{"formula": "zinc indium hafnium oxide (ZnIn2HfO6)", "sg": "R-3", "xc": "SevenNet-l3i5 (machine-learned potential)", "formation energy [eV per atom]": -2.02}
{"formula": "AuAlS3", "sg": "Cc", "xc": "PET-MAD-S 1.6 (machine-learned potential)", "shear modulus (Hill average) [GPa]": 27.61, "Young's modulus (Hill average) [GPa]": 67.56, "Poisson's ratio (Hill average)": 0.224, "longitudinal speed of sound in a polycrystal [km/s]": 3.862, "transverse speed of sound in a polycrystal [km/s]": 2.305, "elastic Debye temperature [K]": 277.7}
{"formula": "ZrSnS2Se2", "sg": "P3m1", "case": "-2% [1-100] uniaxial strain", "xc": "HSE06@PBE", "calculated smallest direct gap [eV]": 1.947}
{"formula": "gold", "sg": "Im-3m", "xc": "DFT (PBEsol)", "density [g/cm³]": 19.20, "mean distance to the nearest neighbour [Å]": 2.807, "lattice constant a [Å]": 3.242, "shortest distance from Au to another atom [Å]": 2.807, "lab value": "Au (native gold, Fm-3m): density = 19.3 g/cm³"}
{"formula": "SnSi3O8", "sg": "C2", "case": "-1.5% biaxial strain in the (001) plane", "xc": "MACE-MPA-0 (machine-learned potential)", "mean in-plane stress, positive in tension [GPa]": -0.489}
{"formula": "vanadium cobalt silicide (VCoSi)", "sg": "P-62m", "xc": "PET-OMat-S (machine-learned potential)", "lowest optical phonon at the zone centre (negative if imaginary) [cm⁻¹]": 107.1}
{"formula": "AgV3O2F6", "sg": "P21/c", "xc": "PBE+U", "lattice constant a [Å]": 5.746, "lattice constant b [Å]": 5.000, "lattice constant c [Å]": 10.73, "β of the conventional cell [°]": 98.40}
{"formula": "VSiC2", "sg": "P6_3mc", "xc": "PET-OMat-S (machine-learned potential)", "volume [Å³ per atom]": 11.1}
{"formula": "YScGaN3", "sg": "Cm", "case": "+4.5% biaxial strain in the (001) plane, other dimensions held", "xc": "PET-MAD-S 1.6+D3(BJ) (machine-learned potential)", "energy relative to the unstrained cell [meV/atom]": 55.70, "mean in-plane stress, positive in tension [GPa]": 13.92}
{"formula": "Ta2NbWMo2 intermetallic", "sg": "Cmm2", "case": "-0.5% equibiaxial strain in (100)", "xc": "r2SCAN meta-GGA", "lattice constant a [Å]": 3.235, "lattice constant b [Å]": 4.599, "lattice constant c [Å]": 13.40, "density [g/cm³]": 13.83, "mean distance to the nearest neighbour [Å]": 2.753, "shortest distance from Nb to its first shell of neighbours [Å]": 2.760}
{"formula": "Pb4SeTe3", "sg": "R-3m", "xc": "GFN1-xTB (tight binding)", "volume [Å³ per atom]": 29.0}
{"formula": "BaTiO3", "sg": "P4mm", "case": "on the lattice of PbTiO3", "xc": "GW (G₀W₀@PBEsol)", "calculated smallest direct gap [eV]": 4.554, "lab value": "unstrained BaTiO3 (P4mm): smallest direct gap = 3.05 eV (298 K, optical absorption)"}